First-principles data

At the rev-vdW-DF2//r²SCAN+rVV10 level, the reaction I(g) → I(surface) on clean Cu(111) surface after uptake of 4.6 I atoms/nm² (0.66 nm² cell) (remark: r2SCAN+rVV10 missed its lab check) shows a mean differential reaction energy over the range from zero to this coverage of -2.84 eV.